RuO4 adsorbed on Si0.5Ge0.5(100) with Si–Ge dimers each carrying OH on the Si and H on the Ge, the OH alternating sides along the row (simulation cell cross-section 1.22 nm²) was studied in r2SCAN+rVV10 (remark: a lower, reacted state exists; an electron probably moves on adsorption; one random arrangement of the alloy), where its adsorption-induced change in cell dipole moment, positive with the positive end outward equals -0.50 e Å, its ΔE_ZPE of adsorption equals 0.01 eV and its entropy of adsorption in the harmonic approximation at 250 °C and 1 bar equals -151 J/(mol K).
Within r2SCAN+rVV10, (1-ethyl-1,4-cyclohexadiene)(ethylbenzene)ruthenium adsorbed on amorphous Si3N4 with F and NH surface densities of 4.3 and 4.3 nm⁻², respectively (simulation cell cross-section 1.16 nm²) (remark: not checked against measurements; crowded by its periodic images; one patch of a glass that a learned potential made; the slab has a lower form) is found to have an adsorption energy for molecular (undissociated) adsorption, negative if favorable of -0.96 eV.